DFT results

Compound	Space group	Case	Method	Remark	γ_surf [J m⁻²]
(111) Be3MoN4 surface	P-43m	alternative termination	DFT (r2SCAN)	may be polar	2.83
(001) Ca4LaBi3O surface	P4/mmm	-	DFT (r2SCAN)	-	0.44
(211) NaZn9Ga2 surface	I41/amd	-	DFT (r2SCAN)	-	0.80
NdBN2	P21	(10-1) surface	r²SCAN+rVV10	-	1.64
(001) CeV4O12 surface	I41/acd	-	DFT (r2SCAN)	-	0.61
(110) TiRe2Al surface	Fm-3m	-	DFT (r2SCAN)	-	2.09
(10-12) BaHg5 surface	P6/mmm	-	DFT (r2SCAN)	-	0.40
(10-14) Sc3ON surface	R-3	-	DFT (r2SCAN)	-	1.44
Co4Cr2O9	P-3c1	(01-13) surface	DFT (r2SCAN)	-	1.84
(010) Hf3ZrNb2Al2 surface	Pmmm	-	DFT (r2SCAN)	-	1.92
Na3(CN2)(N3)	Pm-3m	(321) facet	DFT (r2SCAN)	may be polar	0.58
(011) orthorhombic Ca2Si surface	Pnma	-	DFT (r2SCAN)	-	0.80
(001) U8VMo2Tc surface	Imm2	-	r²SCAN+rVV10	-	2.57
(001) orthorhombic perovskite SrNbO3 surface	-	-	DFT (r2SCAN)	-	1.44
(010) PaTe5 surface	Cmcm	-	r²SCAN+rVV10	-	0.15
(211) AgTe surface	Fm-3m	-	r²SCAN+rVV10	-	0.52
(11-20) Na2LiTaNb2O6 surface	R3m	-	DFT (r2SCAN)	-	2.12
(001) Na2CaCrRe2B9P15 surface	Cm	without spin polarization	DFT (r2SCAN)	may be polar	1.82
(20-23) ThPt4Si surface	P6/mmm	-	DFT (PBEsol)	-	1.59
ScGe2	Cmcm	(061) surface	DFT (r2SCAN)	perhaps lowered by a distortion	1.18
(110) BiScSe surface	P4/nmm	-	r²SCAN+rVV10	-	0.55
(101) Zn3Be2S5 surface	I-4m2	-	DFT (r2SCAN)	-	0.68
(110) BaAg4Al4 surface	I422	-	DFT (r2SCAN)	-	0.97
(10-14) Mn2Al8C5 surface	R-3m	-	DFT (r2SCAN)	-	1.42